First-principles data

| crystal | symmetry | system | method | remark | mean electron mass [m_e] | measured |
|---|---|---|---|---|---|---|
| ordered Sc0.5Ga0.5N | R-3m | pressure: 16 GPa | LDA | - | 0.47 | - |
| barium copper selenide (BaCu2Se2) | I4/mmm | - | r²SCAN | - | 0.26 | - |
| barium beryllium nitride (BaBe2N2) | I4/mcm | - | GGA-PBEsol | - | 0.45 | - |
| zinc-blende AlP | F-43m | +3% biaxial strain in the (001) plane | LDA (VWN) | doubtful: the result may have an error that comes from the set-up or the analysis | 0.37 | - |
| ordered In0.5Al0.5P | P-4m2 | biaxially strained by +1.6% in the (100) plane | GLLB-SC | - | 0.33 | - |
| yttrium tantalate | I4_1/amd | - | mBJ | - | 1.18 | - |
| KI | Fm-3m | - | r2SCAN+D4 | - | 0.34 | electron mass = 0.536 m_e (polaron mass, cyclotron resonance) |
| barium cadmium fluoride (BaCdF4) | P4/mmm | - | LDA | - | 0.47 | - |
| beryllium zinc selenide (BeZnSe2) | R3m | biaxially strained by +1% in the (0001) plane | r²SCAN | - | 0.18 | - |
| gallium phosphide | - | - | GGA-PBEsol | - | 0.30 | electron mass = 0.25 m_e (n-type, cyclotron mass, B along [100], pulsed-field cyclotron resonance) |
| B2NP | P3m1 | biaxially strained by +1.5% in the (0001) plane | GGA-PBE | doubtful | 0.43 | - |
| magnesium cadmium zinc sulfide (MgCdZnS3) | P3m1 | - | GGA-PBE | - | 0.19 | - |